r2SCAN shifted to the HSE06 gap gives Gd$_{4}$Hf$_{3}$O$_{12}$ (P$\bar{1}$) a refractive index at long wavelengths of 2.01, an electronic permittivity of 4.03, a refractive index at 589 nm of 2.04, a birefringence at long wavelengths of 0.031, a birefringence at 589 nm of 0.033 and a Abbe number of 46.
r2SCAN shifted to the HSE06 gap predicts that AcCdSbO (P4/nmm) has a refractive index at long wavelengths of 3.11, an electronic permittivity of 9.68, a refractive index at 589 nm of 3.70, a birefringence at long wavelengths of 0.062, a birefringence at 589 nm of 0.273 and an onset of direct absorption at 1 per μm of 1.97 eV.
r2SCAN+U shifted to the HSE06 gap predicts that MgCoSi2O6 (Pbca) has a refractive index at long wavelengths of 1.69, an electronic permittivity of 2.85, a refractive index at 589 nm of 1.70, a birefringence at long wavelengths of 0.012, a birefringence at 589 nm of 0.013 and a Abbe number of 64.
r2SCAN+rVV10 shifted to the HSE06 gap predicts that Ag2HgSnTe3S (Cm, #8) has a refractive index at long wavelengths of 3.39, an electronic permittivity of 11.5, a refractive index at 589 nm of 3.17, a birefringence at long wavelengths of 0.265, a birefringence at 589 nm of 0.498 and an onset of direct absorption at 1 per μm of 0.58 eV.
r2SCAN shifted to the HSE06 gap predicts that KCoVSe$_{3}$ (P2$_{1}$/m) has a refractive index at long wavelengths of 3.12, an electronic permittivity of 9.73, a refractive index at 589 nm of 2.65, a birefringence at long wavelengths of 1.077, a birefringence at 589 nm of 0.302 and an onset of direct absorption at 1 per μm of 1.10 eV.
r2SCAN shifted to the HSE06 gap gives NaNpW$_{2}$O$_{8}$ (I$\bar{4}$) a refractive index at long wavelengths of 2.11, an electronic permittivity of 4.46, a refractive index at 589 nm of 2.26, a birefringence at long wavelengths of 0.070, a birefringence at 589 nm of 0.120 and an onset of direct absorption at 1 per μm of 2.49 eV.
r2SCAN+U shifted to the HSE06 gap predicts that BaYFeO$_{4}$ (Pnma) has a refractive index at long wavelengths of 2.08, an electronic permittivity of 4.32, a refractive index at 589 nm of 2.14, a birefringence at long wavelengths of 0.015, a birefringence at 589 nm of 0.018 and a Abbe number of 22.
r2SCAN+rVV10 shifted to the HSE06 gap predicts that ZrF4·3H2O (P21/c) has a refractive index at long wavelengths of 1.51, an electronic permittivity of 2.28, a refractive index at 589 nm of 1.52, a birefringence at long wavelengths of 0.058, a birefringence at 589 nm of 0.059 and a Abbe number of 79.
r2SCAN+rVV10 shifted to the HSE06 gap predicts that TlUH2F8 (#2) has a refractive index at long wavelengths of 1.56, an electronic permittivity of 2.43, a refractive index at 589 nm of 1.57, a birefringence at long wavelengths of 0.061, a birefringence at 589 nm of 0.063 and a Abbe number of 57.
r2SCAN+rVV10 shifted to the HSE06 gap gives Li$_{4}$Sc$_{3}$NpTe$_{8}$ (R$\bar{3}$m) a refractive index at long wavelengths of 3.00, an electronic permittivity of 9.00, a refractive index at 589 nm of 2.77, a birefringence at long wavelengths of 0.387, a birefringence at 589 nm of 0.414 and an onset of direct absorption at 1 per μm of 1.16 eV.
r2SCAN+rVV10 shifted to the HSE06 gap gives CsLiThBr$_{6}$ (P$\bar{3}$1c) a refractive index at long wavelengths of 1.70, an electronic permittivity of 2.91, a refractive index at 589 nm of 1.74, a birefringence at long wavelengths of 0.007, a birefringence at 589 nm of 0.008 and a Abbe number of 33.
r2SCAN+rVV10 shifted to the HSE06 gap gives Cs$_{2}$LiVS$_{4}$ (Fddd) a refractive index at long wavelengths of 2.13, an electronic permittivity of 4.53, a refractive index at 589 nm of 2.32, a birefringence at long wavelengths of 0.069, a birefringence at 589 nm of 0.124 and an onset of direct absorption at 1 per μm of 2.63 eV.
r2SCAN shifted to the HSE06 gap gives FrAmF$_{6}$ (R$\bar{3}$) a refractive index at long wavelengths of 1.59, an electronic permittivity of 2.53, a refractive index at 589 nm of 1.61, a birefringence at long wavelengths of 0.018, a birefringence at 589 nm of 0.019 and a Abbe number of 41.
r2SCAN shifted to the HSE06 gap with spin–orbit coupling predicts that Cs3Bi2ScS6 (C2/m) has a refractive index at long wavelengths of 2.69, an electronic permittivity of 7.22, a refractive index at 589 nm of 3.17, a birefringence at long wavelengths of 0.284, a birefringence at 589 nm of 0.575 and an onset of direct absorption at 1 per μm of 2.28 eV.
r2SCAN+rVV10 shifted to the HSE06 gap predicts that Li2Po (Fm-3m) has a refractive index at long wavelengths of 2.35, an electronic permittivity of 5.54, a refractive index at 589 nm of 2.53, an onset of direct absorption at 1 per μm of 2.72 eV, a calculated onset above band gap of 0.03 eV and an onset of direct absorption at 10 per μm of 3.64 eV.
r2SCAN+rVV10 shifted to the HSE06 gap gives Cs$_{2}$ThS$_{3}$ (C2/m) a refractive index at long wavelengths of 2.09, an electronic permittivity of 4.37, a refractive index at 589 nm of 2.18, a birefringence at long wavelengths of 0.038, a birefringence at 589 nm of 0.048 and a Abbe number of 17.
r2SCAN+rVV10 shifted to the HSE06 gap gives Ba3SnS5 (I4/mcm) a refractive index at long wavelengths of 2.27, an electronic permittivity of 5.17, a refractive index at 589 nm of 2.39, a birefringence at long wavelengths of 0.031, a birefringence at 589 nm of 0.037 and an onset of direct absorption at 1 per μm of 3.08 eV.
r2SCAN+U shifted to the HSE06 gap gives YVO$_{3}$ (Imma) a refractive index at long wavelengths of 2.21, an electronic permittivity of 4.86, a refractive index at 589 nm of 2.35, a birefringence at long wavelengths of 0.247, a birefringence at 589 nm of 0.401 and an onset of direct absorption at 1 per μm of 2.74 eV.
r2SCAN+rVV10 shifted to the HSE06 gap predicts that TeSeI2 (#8) has a refractive index at long wavelengths of 3.41, an electronic permittivity of 11.6, a refractive index at 589 nm of 4.45, a birefringence at long wavelengths of 0.553, a birefringence at 589 nm of 1.996 and an onset of direct absorption at 1 per μm of 1.13 eV.
r2SCAN+rVV10 shifted to the HSE06 gap predicts that C$_{4}$H$_{12}$Cl$_{4}$S$_{2}$Sn (P2$_{1}$/c) has a refractive index at long wavelengths of 1.78, an electronic permittivity of 3.18, a refractive index at 589 nm of 1.82, a birefringence at long wavelengths of 0.052, a birefringence at 589 nm of 0.064 and a Abbe number of 28.
r2SCAN shifted to the HSE06 gap predicts that Na$_{5}$AlO$_{4}$ (Pbca) has a refractive index at long wavelengths of 1.57, an electronic permittivity of 2.46, a refractive index at 589 nm of 1.60, a birefringence at long wavelengths of 0.014, a birefringence at 589 nm of 0.015 and a Abbe number of 31.
r2SCAN+rVV10 shifted to the HSE06 gap predicts that C$_{15}$H$_{14}$BrNO$_{3}$ (P$\bar{1}$) has a refractive index at long wavelengths of 1.84, an electronic permittivity of 3.38, a refractive index at 589 nm of 1.91, a birefringence at long wavelengths of 0.468, a birefringence at 589 nm of 0.558 and a Abbe number of 15.
r2SCAN shifted to the HSE06 gap gives RbIO$_{3}$ (R3m) a refractive index at long wavelengths of 1.87, an electronic permittivity of 3.50, a refractive index at 589 nm of 1.92, a birefringence at long wavelengths of 0.179, a birefringence at 589 nm of 0.206 and a Abbe number of 22.
r2SCAN+rVV10 shifted to the HSE06 gap predicts that C$_{18}$H$_{22}$N$_{4}$O$_{6}$ (P$\bar{1}$) has a refractive index at long wavelengths of 1.69, an electronic permittivity of 2.87, a refractive index at 589 nm of 1.72, a birefringence at long wavelengths of 0.326, a birefringence at 589 nm of 0.356 and a Abbe number of 33.